compound, space group, case, theory, result
CsCd4Bi3, P4/mmm, "+2.4% uniaxial strain along [110], other dimensions held", HSE, calculated energy gap 0.00 eV
Li₂Ga₃AlIn₂, No. 71, -, SevenNet-l3i5 (machine-learned potential), atomic volume 19.2 Å³ per atom
LaYCo, No. 71, -, GGA-PBEsol, E_form -0.13 eV atom⁻¹
MnFePtNi₅, No. 123, -, PET-OMat-S (machine-learned potential), GH 91.84 GPa; polycrystalline Young's modulus (Hill) 213.8 GPa; stiffness matrix element C11 177.4 GPa; stiffness matrix element C12 65.00 GPa; stiffness matrix element C13 72.37 GPa; stiffness matrix element C33 180.9 GPa
LaSc₃As₄, No. 65, using the LaY₃As₄ cell parameters, GGA-PBEsol, electronic density of states near the Fermi level (within about 0.2 eV) 0.138 states/eV per atom
Hg₂Cd₂S₃Te, No. 99, -, DFT-LDA, electronic density of states near the Fermi level (within about 0.2 eV) 0.174 states/eV per atom
LaLuSbBi, No. 160, -, r²SCAN, atomic volume 32.4 Å³ per atom
Au2AgSn4, R-3m, -, SCAN, electronic density of states near the Fermi level (within about 0.2 eV) 0.363 states/eV per atom